DFT results

compound  symmetry  system  theory  work function [eV]
ScRh6Ga5  Cmmm  (010) surface plane, film thickness 19.2 Å  MS0  5.0
TaIr2Ga  -  (100) film, about 8 Å thick ({110} on the underlying tetragonal axes), with In for the outermost Ga  r2SCAN meta-GGA  4.7
ScMnGe  P4/nmm  (001) surface plane, film thickness 13.4 Å  DFT-LDA  3.4
MgY2Cu2  P4/mbm  (100) surface plane, film thickness 11.4 Å  HISS+SOC  3.2